crystal  symmetry  system  functional  remark  result
(101) surface of α-cristobalite SiO2 with 4.9 Q³ silanols/nm²  -  band of the Si-O stretch of O bonded to Hf and Si (mixed with the Hf-O stretch of O bonded to Hf and Si; one mode per cell) at the reacting site before the step O-HfCl3* + iPrOH → O-HfCl2(OiPr)* + HCl (earlier: HfCl4 binds at O-H and loses Cl as HCl), 1.6 nm² cell  PBEsol  such values missed their lab check in r2SCAN+rVV10  harmonic wavenumber 1009 cm-1
amorphous indium-zinc oxide (5:1 In:Zn)  -  In atom (bonded to 5 O; to 6 O without the defect; 2.48 Å from the defect) at an O vacancy holding two H (charge +2; as one H on metal and a hydroxyl; the missing O was bonded to 2 In and 1 Zn; nearest metals Zn at 1.8 Å, In at 2.2 Å, In at 2.5 Å, In at 3.4 Å and In at 3.4 Å)  r2SCAN  not checked against measurements; a learned potential made the glass; without the cell's charged background, about 0.2 eV higher per unit of positive charge; with the core hole its sign may differ  initial-state In 1s binding-energy shift (relative to its element's mean in the defect-free film) 0.48 eV; initial-state In 1s binding-energy shift (relative to the same atom without the defect) 0.51 eV
rhodium aluminide  Pm-3m, no. 221  Ar trapped at a vacancy of Rh, Ar next to 8 Al and 6 Rh, including the vacancy's formation, Ar taken from Ar gas, removed Rh referred to the pure element  r²SCAN+rVV10 on rescaled r²SCAN geometries  not checked against measurements  solution energy (without zero-point energy) 9.03 eV; solution energy (with zero-point energy from r2SCAN) 9.07 eV
Ir(EtCp)(CO)2 adsorbed on Ir(111) precovered with 5.6 CO per nm²  -  1.61 nm² cell  r²SCAN+rVV10//rev-vdW-DF2  the same calculation in rev-vdW-DF2 missed its lab check on clean surfaces  adsorption energy (negative if bound) -3.23 eV
interstitial Ir in amorphous AlN  -  charge +3, mean over cells' lowest sites  r2SCAN  this method missed its lab check; a learned potential made the glass; charge or spin leaves the guest in some cells  distance from Ir to its nearest atom 1.95 Å
gaseous SbH2(NiPr2)  -  name: (diisopropylamido)dihydridoantimony  r²SCAN-D4//ωB97X-D3(BJ)  not checked against measurements  vertical ionization energy 7.46 eV
As vacancy close to the In0.5Ga0.5As(110)/Al2O3 interface  -  9.1 Å into the In0.5Ga0.5As from interface 2, the lower (110) face of In0.5Ga0.5As against Al2O3, at a site bonded to 2 Ga + 2 In  TASK  one site in one model; one charge is only metastable; the defect moves or rebonds away from this site; the same calculation in HSE06 missed its lab check  transition level above valence band of In0.5Ga0.5As (-1/-3) 1.08 eV; transition level above valence band of In0.5Ga0.5As (-2/-3) 1.00 eV
a-In–Ga–Zn–O with cation ratio In:Ga:Zn = 3:2:1  -  Ga atom (bonded to 4 O; 2.95 Å from the defect) at an O vacancy (charge +2; the missing O was bonded to 1 In and 2 Ga; nearest metals Ga at 1.7 Å, In at 2.4 Å, Ga at 2.9 Å, Ga at 3.0 Å and In at 3.4 Å)  r2SCAN  such values missed their lab check; a learned potential made the glass; includes a lasting rearrangement of the glass  quadrupole coupling C_Q of ⁷¹Ga 19.4 MHz; field-gradient asymmetry η 0.35
cyclic surface species cyclo[C(CH)CHCHCHCH] on the mixed hafnium/nitrogen-terminated HfN(100) face  -  -  optB88-vdW//rev-vdW-DF2  the same calculation in rev-vdW-DF2 missed its lab check  formation energy (against CH4(g) and H2(g)) 5.55 eV
a-InGaZnO4 cooled at a rate of 270 × 10¹² K/s  -  O atom (neighbours Zn at 2.01 Å (which has 4 O), Zn at 2.03 Å (4 O), Zn at 2.03 Å (4 O), In at 2.06 Å (5 O)), defect-free, quenched sample 5, 1 eV broadening, energy scale calibrated to ZnO's measured peak  LAK with a full core hole on r²SCAN geometries  such values missed their lab check; a learned potential made the glass  onset of the O K-edge absorption (where the cross-section reaches 0.25 Mb) 531.43 eV; centroid of the O K-edge absorption (over 528 to 548 eV) 538.61 eV; peak energy of the O K-edge absorption (1st of 4 peaks) 534.6 eV; peak energy of the O K-edge absorption (2nd of 4 peaks) 538.4 eV; peak energy of the O K-edge absorption (3rd of 4 peaks) 540.5 eV; peak energy of the O K-edge absorption (4th of 4 peaks) 546.2 eV
bare (111)-oriented copper surface  -  surface Cu atom (bonded to 9 Cu, and to O of the adsorbate; 0.1 Å above the adsorbate-free surface's top heavy atom) beside intact adsorbed POCl3, coverage 1.14 per nm²  PBEsol ΔSCF on r²SCAN+rVV10 geometries  its lab check passed, but had no case like this; at best metastable, as a reacted form is lower  core-level Cu 2p3/2 binding energy (from the Fermi level, calibrated to one measured line) 932.46 eV; core-level Cu 2p3/2 binding-energy shift (relative to the substrate's own line) -0.35 eV
HCOOH* → HCOO* + H* on Ru(0001) with 1.3 chd per nm²  -  1.59 nm² cell, chd: 1,3-cyclohexadiene  RPBE//rev-vdW-DF2  the search may have missed a lower arrangement of the layer; the clean surface's cell may differ in width  energy of the transition state less that on the clean surface, both relative to the gas 0.03 eV